Calculated properties

Mg₂AsN₃ (space group Cmc2₁), conduction electrons by HSE06 + SOC → thermopower at 600 K for a doping level of 1e+18 cm⁻³ -425 μV/K, thermopower at 600 K for a doping level of 1e+19 cm⁻³ -233 μV/K, thermopower at 600 K for a doping level of 1e+20 cm⁻³ -80 μV/K
Sr₂FeAlO₆ (space group P4/mmm) by r2SCAN+U → distance between the nearest iron and oxygen atoms 1.85 Å, distance between the nearest aluminum and oxygen atoms 1.91 Å, distance between the nearest strontium and oxygen atoms 2.68 Å
orthorhombic ZnSiN₂ (space group Pna2₁) by r2SCAN meta-GGA → specific heat capacity at 300 K 0.523 J/(g K)
NaYP₂O₇ (space group P2₁) by r2SCAN meta-GGA → stiffness matrix element C11 108 GPa, stiffness matrix element C12 31.9 GPa, stiffness matrix element C13 32.0 GPa, stiffness matrix element C22 57.5 GPa, stiffness matrix element C23 2.6 GPa, stiffness matrix element C33 78.9 GPa
GeS (space group P2₁/m), absolute temperature 600 K by r2SCAN+rVV10 → lattice contribution to the thermal conductivity along a within one grain of size 100 nm 1.4 W m⁻¹ K⁻¹, κL along b in a single 100 nm grain 3.3 W m⁻¹ K⁻¹, intragranular κ_lat along the c axis (grain size 100 nm) 0.82 W m⁻¹ K⁻¹
La₆Mg₂₃C (space group Fm3̄m) by r2SCAN meta-GGA → median phonon energy weighted by contribution to the resistivity at 77 K 11 meV
Ag₂GaBS₄ (space group I4̄), conduction electrons by r2SCAN + SOC → maximum S²σ/τ at 600 K for abs(S) ≥ 100 μV/K 5.1 ×10¹⁰ W/(m K² s), maximum S²σ/τ at 900 K for abs(S) ≥ 100 μV/K 10 ×10¹⁰ W/(m K² s)
Ba₂HfSe₂S₂ (space group I4/mmm) by r2SCAN + SOC (remark: The undoped crystal's own electrons and holes change the coefficient by 10 μV/K or more up to 10¹⁹ per cm³ at 900 K, and the second set's often at heavier doping and lower temperature too. Those values hang on the gap, and on giving electrons and holes the same relaxation time. r2SCAN usually makes a gap too narrow. HSE06 gives these bands a gap of 1.27 eV) → intrinsic carrier density at 600 K 1.6e+16 per cm³, intrinsic carrier density at 900 K 5.7e+17 per cm³
Ag₂ScInO₄ (space group P3̄m1) by r2SCAN meta-GGA → highest phonon frequency ω_max 672 cm^-1, highest long-wavelength LO phonon frequency ωLO 671 cm^-1, average phonon wavenumber 300 cm^-1, Debye temp. (from avg. phonon frequency) 575 K, maximum phonon gap 0 cm^-1, vibrational zero-point energy 55.7 meV atom⁻¹
YAlSi (space group Cmcm) by r2SCAN meta-GGA → median phonon energy weighted by contribution to the resistivity at 77 K 18 meV
AuCrGeSe3 (space group Cmcm) by r2SCAN and PBEsol+U → vibrational frequency with the highest IR intensity 228 cm^-1, IIR of the strongest band 268 km/mol, sum of infrared (IR) band intensities 1532 km/mol, frequency of the highest polar LO mode 275 cm^-1
Sr₂NCl (space group R3̄m), conduction electrons by r2SCAN + SOC → thermopower at 300 K for a doping level of 1e+18 cm⁻³ -526 μV/K, thermopower at 300 K for a doping level of 1e+19 cm⁻³ -330 μV/K, thermopower at 300 K for a doping level of 1e+20 cm⁻³ -148 μV/K, thermopower at 300 K for a doping level of 1e+21 cm⁻³ -40 μV/K